Mg2Cd2ZnS5 (P1), P1 order with 55% unlike pairs by HSE -> calculated band gap 3.1 eV
RuAu3Al4 (P4/mmm) by DFT-LDA -> calculated band gap 0.0 eV
Mg2HfAu2Ga2 (R-3m) by PET-OMat-S (machine-learned potential) -> formation energy -0.4 eV/atom
TaMoCo4 (P-3m1) by EAM (force field) -> elastic constant C44 47.99 GPa, Poisson's ratio (Hill average) 0.347, longitudinal speed of sound in a polycrystal 4.922 km/s, transverse speed of sound in a polycrystal 2.380 km/s, elastic Debye temperature 338.6 K
Ta5Mn4Ir (P4/mmm) by GGA-PBEsol -> elastic constant C44 87.32 GPa, Poisson's ratio (Hill average) 0.331, longitudinal speed of sound in a polycrystal 5.100 km/s, transverse speed of sound in a polycrystal 2.564 km/s, elastic Debye temperature 353.1 K
ZrW2O8 (P-3m1) by LDA+U -> mean electron effective mass 0.76 m_e
Mg3Hg3Se4Te2 (P3m1) by HSE -> formation energy -0.8 eV/atom
TiOsFeAl (F-43m), +1.2% biaxial strain in the (001) plane by MACE-MPA-0 (machine-learned potential) -> energy relative to the unstrained cell 5.002 meV/atom, mean in-plane stress, positive in tension 4.819 GPa
Ag2HgSiSeTe3 (Cm) by TASK (remark: doubtful) -> mean electron effective mass 0.20 m_e
ZnP2 (R3m), +1% biaxial strain in the (11-20) plane by MS2 -> density of states within about 0.2 eV of the Fermi level 0.311 states/eV per atom, mean Fermi velocity 9.625 10⁵ m/s
HfTiCoSi2 (I-4m2) by PBEsol+DMFT -> calculated band gap 0.0 eV
Cr4Al (I4/m) by r²SCAN -> bulk modulus 235 GPa
Cs5AuO2Se (P4/mmm) by r²SCAN -> elastic constant C33 48.87 GPa, elastic constant C44 5.86 GPa, Poisson's ratio (Hill average) 0.325, longitudinal speed of sound in a polycrystal 2.628 km/s, transverse speed of sound in a polycrystal 1.338 km/s, elastic Debye temperature 133.1 K
V2MoZrN4 (P-6m2) by MACE-MPA-0 (machine-learned potential) -> bulk modulus 353 GPa
CuS2O7 (P-1), at 3 GPa by HSE -> calculated band gap 4.1 eV
SeS2 (Pa-3) by rev-vdW-DF2 -> calculated band gap 0.0 eV
Mg2PdO3 (Immm) by GGA-PBEsol -> density of states within about 0.2 eV of the Fermi level 0.617 states/eV per atom
CoPtGeSi (Pmc21) by DFT-LDA -> formation energy -0.6 eV/atom
Zn3Hg5Se4Te4 (Cm), P1 order with 50% unlike pairs by GGA-PBEsol -> volume 29 Å³/atom
Sc2TiGe (Cmcm), on the lattice of TiNb2Ge by AM05 -> density of states within about 0.2 eV of the Fermi level 1.326 states/eV per atom, spin polarisation near the Fermi level -6.13 %, largest spin moment on one atom 0.944 μB
GeBr3 (R-3) by r2SCAN+D3(BJ) (remark: doubtful) -> hole mass (harmonic mean over directions) 1.784 m_e
C24Cl16N2 (P21/c) by r2SCAN+D3(BJ) -> volume 18 Å³/atom
WCo6Al5 (Cmmm), spins alternating (001) planes by r²SCAN -> density of states within about 0.4 eV of the Fermi level 0.414 states/eV per atom, largest spin moment on one atom 0.891 μB
ScB3N4 (Imm2) by rev-vdW-DF2 -> density of states within about 0.2 eV of the Fermi level 0.208 states/eV per atom
CdGaAlSe2TeS (P1), on the lattice of MgGaAlSe2TeS by GW (G0W0@r2SCAN) -> calculated smallest direct gap 2.739 eV
LaCo4B (P6/mmm), spins ferromagnetic by HSE (remark: doubtful: it includes the strain energy of another functional's geometry) -> formation energy 0.0 eV/atom
Au3InSb2 (Cmcm), +1% uniaxial strain along [100] by GGA-PBEsol -> calculated band gap 0.0 eV
Ti2Al3Pt3 (R-3m) by HSE -> formation energy -0.8 eV/atom
Y2Si2O7 (Fd-3m), -1% uniaxial strain along [110] by PET-MAD-S 1.6 (machine-learned potential) -> energy relative to the unstrained cell 1.136 meV/atom, uniaxial stress, positive in tension -3.675 GPa
Mn3Pd (P-4m2) by r²SCAN -> net magnetic moment 0.0 μB/atom
U2Pt2Sn (P4/mbm) by GGA-PBEsol -> density of states within about 0.2 eV of the Fermi level 2.704 states/eV per atom, spin polarisation near the Fermi level 74.89 %, largest spin moment on one atom 1.625 μB
K5AgAs2 (R-3m), on the lattice of Rb5AgAs2 by PET-OMat-S+D3(BJ) (machine-learned potential) -> shear modulus (Hill average) 5.99 GPa, Young's modulus (Hill average) 15.24 GPa, elastic constant C11 20.89 GPa, elastic constant C12 9.75 GPa, elastic constant C13 1.32 GPa, elastic constant C33 33.99 GPa